crystal; space group; system; theory; positron lifetime at the Pd vacancy [ps]
delafossite CoPdO2; R-3m; vacancy: Pd; two-component LDA, unrelaxed; 189